| Crystal | Functional | Energy of mixing from Sn and C in the Fd-3m structure [meV/atom] |
|---|---|---|
| zinc-blende tin carbide | r2SCAN meta-GGA | 696.8 |